When a defect pair of substitutional carbon on the oxygen site and substitutional scandium on the hafnium site (C<sub>O</sub>–Sc<sub>Hf</sub>) in monoclinic HfO<sub>2</sub> (P2<sub>1</sub>/c) (charge 0, spin 1/2, on the O site with 3 Hf at a mean 2.08 Å, about C1 symmetry, nucleus: O with 4 Hf at 2.11 to 2.27 Å, 2.55 Å from the atom with the most spin) is calculated with HSE06, the principal ¹⁷O hyperfine value (smallest in size) is -9.27 MHz, the principal ¹⁷O hyperfine value (middle in size) is -9.37 MHz, the principal ¹⁷O hyperfine value (largest in size) is -21.9 MHz and the core-polarization part of the isotropic ¹⁷O hyperfine coupling is 2.91 MHz.

When substitutional aluminum on the germanium site (Al<sub>Ge</sub>) in alpha-quartz GeO<sub>2</sub> (P3<sub>1</sub>21) (charge +1, spin 1, about C2 symmetry, nucleus: O with 1 Al at 1.68 Å and 1 Ge at 1.72 Å, 2.72 Å from the atom with the most spin, mean of 2 alike) is calculated with HSE06, the principal ¹⁷O hyperfine value (smallest in size) is 2.22 MHz, the principal ¹⁷O hyperfine value (middle in size) is -2.77 MHz, the principal ¹⁷O hyperfine value (largest in size) is -11.8 MHz and the core-polarization part of the isotropic ¹⁷O hyperfine coupling is 5.33 MHz.

We ran HSE06 on substitutional manganese on the zirconium site (Mn<sub>Zr</sub>) in monoclinic ZrO<sub>2</sub> (charge 0, spin 3/2, about C1 symmetry, nucleus: O with 1 Mn at 1.84 Å and 2 Zr at 2.10 to 2.18 Å, 1.84 Å from the atom with the most spin) and found that its principal ¹⁷O hyperfine value (smallest in size) is -2.93 MHz, its principal ¹⁷O hyperfine value (middle in size) is -4.82 MHz, its principal ¹⁷O hyperfine value (largest in size) is 10.8 MHz and its core-polarization part of the isotropic ¹⁷O hyperfine coupling is 0.03 MHz.